Ta6C3N (R3), Ge substituting for C (site 3 of 3), 1 in 12; PBEsol; substitution energy 4.28 eV
orthorhombic AsGa3Pt4Sr2 (C222), cobalt incorporated on the platinum sublattice (site 1 of 3), on 1 of 12 sublattice sites; PBEsol; substitution energy 1.58 eV
monoclinic Co4IrRh2 (C2/m), silver incorporated on the rhodium sublattice, on 1 of 10 sublattice sites; PBEsol; substitution energy 1.19 eV
delta-Al3Ni2 (P-3m1), Zn substituting for Ni, 1 in 12; OFR2 (remark: doubtful: it includes the strain energy of another functional's geometry); substitution energy 1.34 eV
orthorhombic ordered Si0.5Ge0.25Sn0.25 (Pmm2), antimony incorporated on the tin sublattice (next to 2 Ge and 2 Sn), on 1 of 8 sublattice sites; MACE-MPA-0 (machine-learned potential); substitution energy 0.06 eV
rhombohedral Ag2Mg4Pd (R-3m), platinum incorporated on the silver sublattice, on 1 of 8 sublattice sites; r2SCAN+SOC; substitution energy -1.58 eV
monoclinic ordered In0.375Ga0.25Al0.375As (Cm), sulfur incorporated on the arsenic sublattice (site 4 of 8), on 1 of 24 sublattice sites; PBEsol (remark: doubtful); substitution energy 0.04 eV
tetragonal GaPt12Sn3 (P4/mmm), gold incorporated on the platinum sublattice (site 2 of 5), on 1 of 24 sublattice sites; PET-OMAD-S (machine-learned potential); substitution energy 0.73 eV
KBiSeTe (R3m), Sb substituting for Se, 1 in 7; HSE06; substitution energy 2.38 eV
tetragonal La4Mg3Y (P4/mmm), barium incorporated on the lanthanum sublattice (13-fold site), on 1 of 16 sublattice sites; BEEF-vdW (remark: doubtful: it includes the strain energy of another functional's geometry); substitution energy 0.54 eV
orthorhombic GeO3Zn (Pnma), copper incorporated on the zinc sublattice, on 1 of 8 sublattice sites; PBEsol; substitution energy 2.35 eV
cubic pyrochlore Ca2O7Ta2, palladium incorporated on the calcium sublattice, on 1 of 8 sublattice sites; PBEsol; substitution energy 7.32 eV
monoclinic Ba2Bi2Zn (C2/c), indium incorporated on the zinc sublattice, on 1 of 6 sublattice sites; HSE06; substitution energy 0.61 eV
tetragonal CGe4Si4Sn (I-4m2), phosphorus incorporated on the carbon sublattice, on 1 of 5 sublattice sites; SevenNet-l3i5 (machine-learned potential); substitution energy -2.99 eV
MgCdHg3S5 (R3m), Se substituting for S (next to 1 Cd and 3 Hg), 1 in 20; r2SCAN; substitution energy 0.06 eV
Mg14InBi (P-6m2), Ag substituting for Mg (next to 1 Bi, 1 In and 10 Mg), 1 in 42; GAM; substitution energy -0.16 eV
tetragonal ordered Hf0.5Zr0.5NbSi (I4mm), aluminum incorporated on the silicon sublattice (next to 4 Hf, 4 Nb and 1 Zr), on 1 of 10 sublattice sites; HSE06; substitution energy 1.57 eV
rhombohedral NbNi2Sn2Y (R3m), calcium incorporated on the yttrium sublattice, on 1 of 4 sublattice sites; SevenNet-0 (machine-learned potential); substitution energy 0.68 eV
D019 Mn3Ga (P63/mmc), W substituting for Ga, 1 in 6; MACE-MPA-0 (machine-learned potential) (remark: not the ground state); substitution energy 0.78 eV
rhombohedral C5HfMoZr3 (R3m), oxygen incorporated on the carbon sublattice (site 3 of 5), on 1 of 15 sublattice sites; r2SCAN; substitution energy -4.39 eV
zinc blende AlSb, platinum incorporated on the aluminum sublattice, on 1 of 27 sublattice sites; SevenNet-l3i5+D3(BJ) (machine-learned potential); substitution energy 0.01 eV
orthorhombic ordered In0.75Al0.25As0.5Sb0.5 (Amm2), lead incorporated on the indium sublattice (site 2 of 2), on 1 of 12 sublattice sites; r2SCAN; substitution energy 1.11 eV
rhombohedral ordered In0.25Al0.75As0.375Sb0.625 (R3m), tellurium incorporated on the antimony sublattice (site 5 of 5), on 1 of 15 sublattice sites; PET-MAD-S 1.6 (machine-learned potential); substitution energy -0.37 eV
α-Sn (Fd-3m), substitutional molybdenum, on 1 of 32 sublattice sites; AM05 (remark: doubtful: it includes the strain energy of another functional's geometry); substitution energy 3.76 eV
Mn5Si3-type Si3Y5, tantalum incorporated on the yttrium sublattice (15-fold site), on 1 of 20 sublattice sites; r2SCAN; substitution energy 2.12 eV
beta-GaSe, titanium incorporated on the gallium sublattice, on 1 of 16 sublattice sites; r2SCAN+D3(BJ)-ATM (remark: doubtful: it includes the strain energy of another functional's geometry); substitution energy 0.54 eV
NaCl-type SeSn, niobium incorporated on the tin sublattice, on 1 of 16 sublattice sites; r2SCAN+rVV10; substitution energy 0.71 eV
trigonal Bi2O6Sr (P-31m), sulfur incorporated on the oxygen sublattice, on 1 of 18 sublattice sites; PBEsol; substitution energy 1.97 eV
YRh4B4 (P42/nmc), Al substituting for B, 1 in 16; PET-OMat-S (machine-learned potential); substitution energy -0.25 eV
orthorhombic IrPd3Sc2Si4 (C222), indium incorporated on the palladium sublattice (4-fold site), on 1 of 9 sublattice sites; HSE06 (remark: doubtful); substitution energy 2.78 eV
cubic F6Fr2RbSc (Fm-3m), titanium incorporated on the scandium sublattice, on 1 of 4 sublattice sites; r2SCAN (remark: doubtful: the run may have ended in a false, metastable or unconverged electronic or spin state); substitution energy 2.68 eV
tetragonal Pt2Si (I4/mmm), lead incorporated on the silicon sublattice, on 1 of 8 sublattice sites; PBEsol; substitution energy 3.35 eV